DFT results

Compound  Symmetry  Theory  net magnetization [Bohr magnetons per atom]
RbCdInSb2  I-4m2  HSEsol  0.00
RbScSnO4  Pmn21  r2SCAN+rVV10  0.00